Simulation summary

crystal	symmetry	method	colour CIELAB (L*)	colour CIELAB (a*)	colour CIELAB (b*)	colour CIELAB (C*)
LaY2Ni4Al2	C2/m	r²SCAN	79	1	4	4
VCuSi2	P4/nmm	r²SCAN	78	1	3	3
Ni4CuAl3	P4/mmm	r²SCAN	77	3	9	9
YCoGa3Ge	I4mm	r²SCAN	78	1	1	2
TaRuCu2	I4/mmm	r²SCAN	80	-2	-3	3
Ca2GaAl7	P4mm	r²SCAN	82	1	-3	3
MgHf2Pd2	P4/mbm	r²SCAN	78	1	2	2
HfZr2	P-62m	r²SCAN	83	-2	2	3
Ca2NiAu3Ga4	P-4m2	r²SCAN	84	1	3	3
Ca3Ge2Si2	Immm	r²SCAN	61	2	-9	10
Mg3Pd4Al2	P-3m1	r²SCAN	80	6	28	28
Ti3ON	R3c	r²SCAN	76	0.00	0.00	1
Ba2AuIn5	Cmcm	r²SCAN	81	2	-2	3
V4IrGaC2	P-6m2	r²SCAN	82	1	4	4
SrMg11Ni	C2/m	r²SCAN	91	-1	0.00	1
TiNb5Sb2	P-4m2	r²SCAN	80	-1	2	2